DFT results

crystal  symmetry  system  theory  remark  result  expt.
ordered Hf0.5Zr0.25Ti0.25O2  P-42m  -  LDA  doubtful  directional harmonic mean hole mass ⟨1/mh*⟩⁻¹ 2.165 mₑ  -
ordered Sn0.5Si0.5O2  P2  -1% uniaxial deformation along [010]  PBEsol  doubtful  directional harmonic mean hole mass ⟨1/mh*⟩⁻¹ 5.682 mₑ  -
HfO6Sc2Sr  R32  -  PBEsol  -  directional harmonic mean hole mass ⟨1/mh*⟩⁻¹ 0.813 mₑ  -
ordered Hf0.5Zr0.5S2  -  sheet  PBEsol  -  directional harmonic mean hole mass ⟨1/mh*⟩⁻¹ 0.238 mₑ  -
C4Si3Ti  P3m1  -  LDA  -  directional harmonic mean hole mass ⟨1/mh*⟩⁻¹ 0.592 mₑ  -
InO3Sc  R3c  ε_biax = -1.5% in the (10-10) plane  PBEsol  -  directional harmonic mean hole mass ⟨1/mh*⟩⁻¹ 1.918 mₑ; E_strain 4.655 meV/atom; mean in-plane stress σ∥ (positive = tensile) -3.818 GPa  -
ordered In0.2Ga0.4Al0.4P  R3m  ε_biax = +1.5% in the (11-20) plane  PBE  -  directional harmonic mean hole mass ⟨1/mh*⟩⁻¹ 0.282 mₑ; E_strain 5.133 meV/atom; mean in-plane stress σ∥ (positive = tensile) 2.388 GPa  -
AsISrZn  Pmm2  -  PBE  doubtful  directional harmonic mean hole mass ⟨1/mh*⟩⁻¹ 2.286 mₑ  -
BiHf2LiO6  I-42m  at a pressure of 4 GPa  PBEsol  doubtful  directional harmonic mean hole mass ⟨1/mh*⟩⁻¹ 1.201 mₑ  -
15R-CSi  -  under +0.75% shear between [0001] and [11-20]  GFN1-xTB (tight binding)  -  directional harmonic mean hole mass ⟨1/mh*⟩⁻¹ 0.917 mₑ  unstrained CSi (α, hexagonal, P63mc): hole mass = 1 m_e
Cs2FeGaS4  C2  ε_biax = +1.5% in the (001) plane  LDA  doubtful  directional harmonic mean hole mass ⟨1/mh*⟩⁻¹ 2.686 mₑ  -
W3MoSe8  P-6m2  -  r²SCAN+rVV10  -  directional harmonic mean hole mass ⟨1/mh*⟩⁻¹ 0.893 mₑ; shear modulus (VRH average) 37.06 GPa; Hill Young's modulus EH 89.56 GPa; elastic stiffness constant C11 198.7 GPa; elastic stiffness constant C12 43.50 GPa  -
anatase O2Ti  I41/amd  ε_biax = +0.5% in the (110) plane  GFN1-xTB (tight binding)  doubtful  directional harmonic mean hole mass ⟨1/mh*⟩⁻¹ 1.220 mₑ  unstrained O2Ti (anatase, I41/amd): hole mass = 0.8 m_e (298 K)
low cristobalite (O2Si)  -  +3% biaxial strain in (110), no Poisson relaxation  LDA  -  directional harmonic mean hole mass ⟨1/mh*⟩⁻¹ 1.745 mₑ  -
ordered In0.5Ga0.5Se0.5Te0.5  R3m  -  PBEsol+D3  doubtful: the gap is so narrow that the bands may be inverted  directional harmonic mean hole mass ⟨1/mh*⟩⁻¹ 0.095 mₑ  -
cubic PbZrO3  Pm-3m  -  rSCAN  doubtful  directional harmonic mean hole mass ⟨1/mh*⟩⁻¹ 1.614 mₑ  -
ordered Ba0.5Ca0.5HfO3  Amm2  -  r2SCAN  doubtful: two programs disagree under PBEsol  directional harmonic mean hole mass ⟨1/mh*⟩⁻¹ 1.804 mₑ  -
HfSnTe4  I-4  ε_biax = -2.4% in the (001) plane  PBE  doubtful: the gap is so narrow that the bands may be inverted  directional harmonic mean hole mass ⟨1/mh*⟩⁻¹ 0.465 mₑ  -
ordered CdS0.4Se0.2Te0.4  R3m  -  r²SCAN+D3(BJ)  -  directional harmonic mean hole mass ⟨1/mh*⟩⁻¹ 0.232 mₑ  -
ordered Ba0.5Ca0.5TiO3  P4/mmm  -  GLLB-SC  doubtful  directional harmonic mean hole mass ⟨1/mh*⟩⁻¹ 1.365 mₑ  -
O6Pb2ScTa  Pmm2  -  LDA  doubtful  directional harmonic mean hole mass ⟨1/mh*⟩⁻¹ 0.695 mₑ  -
GeSb2STe3  -  sheet, +3% uniaxial strain in its plane, at right angles to a shortest lattice vector  GLLB-SC  doubtful: the k-points may have missed a band edge, or a crossing of bands  directional harmonic mean hole mass ⟨1/mh*⟩⁻¹ 0.330 mₑ  -
ordered ScTa0.5Nb0.5O4  C2  -  PBEsol  doubtful  directional harmonic mean hole mass ⟨1/mh*⟩⁻¹ 4.120 mₑ  -
ordered Sc0.5In0.25Al0.25N  P3m1  -  PBE  -  directional harmonic mean hole mass ⟨1/mh*⟩⁻¹ 0.610 mₑ  -